r2SCAN gives MgIr2Sn (Fm-3m) a theoretical band gap with SOC of 0.00 eV. r2SCAN predicts that CmNiPb (Pnma) has a theoretical band gap with SOC of 0.00 eV. HSE06 predicts that RbBa2Bi3O9 (P-3m1) has a theoretical band gap with SOC of 0.00 eV. r2SCAN predicts that SrAlSn (P-6m2) has a theoretical band gap with SOC of 0.00 eV. r2SCAN gives BaCa3Au2 (C2/m) a theoretical band gap with SOC of 0.00 eV. HSE06 gives La5AuTe4 (I4/m) a theoretical band gap with SOC of 0.00 eV. r2SCAN gives Ni4Pd15Au (P4/mmm) a theoretical band gap with SOC of 0.00 eV. HSE06 gives Sc4Bi3As (Cmmm) a theoretical band gap with SOC of 0.00 eV. HSE06 gives Cs4NaAu3 (Pmm2) a theoretical band gap with SOC of 0.00 eV. HSE06 gives Sn5Te7 (P-3m1) a theoretical band gap with SOC of 0.00 eV. r2SCAN gives La2Ir3CuGe4 (P-4m2) a theoretical band gap with SOC of 0.00 eV. HSE06 gives ThRhP (P63/mmc) a theoretical band gap with SOC of 0.00 eV. r2SCAN predicts that Sc3TiSb4 (Cmmm) has a theoretical band gap with SOC of 0.00 eV. r2SCAN gives Ni6PdPt2 (P4_2/mnm) a theoretical band gap with SOC of 0.00 eV. HSE06 gives K3NaMg2Pb2 (Pm) a theoretical band gap with SOC of 0.00 eV. r2SCAN predicts that Th3HgC (Pm-3m) has a theoretical band gap with SOC of 0.00 eV. r2SCAN predicts that Sc4RuPt2 (R-3m) has a theoretical band gap with SOC of 0.00 eV. r2SCAN predicts that HfZr2TiN4 (P2/m) has a theoretical band gap with SOC of 0.00 eV. r2SCAN predicts that TaVAl2 (I4/mmm) has a theoretical band gap with SOC of 0.00 eV. HSE06 predicts that YPt3As (I4mm) has a theoretical band gap with SOC of 0.00 eV. r2SCAN gives Mn4SnSb3 (P-6m2) a theoretical band gap with SOC of 0.00 eV. r2SCAN predicts that Sc2RuAu (P4/mmm) has a theoretical band gap with SOC of 0.00 eV. r2SCAN predicts that Ta5Nb6Sb (Immm) has a theoretical band gap with SOC of 0.00 eV. r2SCAN gives Ca2NiPt3Si4 (P-4m2) a theoretical band gap with SOC of 0.00 eV. r2SCAN gives ZrPtZn3 (P2_1/m) a theoretical band gap with SOC of 0.00 eV. r2SCAN gives La2CoIr4P3 (P-4m2) a theoretical band gap with SOC of 0.00 eV. r2SCAN predicts that La2IrZn3Ga4 (P-4m2) has a theoretical band gap with SOC of 0.00 eV. HSE06 predicts that Ti5P2Te4 (R-3m) has a theoretical band gap with SOC of 0.00 eV. HSE06 gives AuAsTe (Cm) a theoretical band gap with SOC of 0.00 eV. r2SCAN gives Ti3Ta3B4 (Amm2) a theoretical band gap with SOC of 0.00 eV. r2SCAN predicts that Hf4SnC2Sb (P-6m2) has a theoretical band gap with SOC of 0.00 eV. r2SCAN gives Y2RhPt3Ga4 (P-4m2) a theoretical band gap with SOC of 0.00 eV.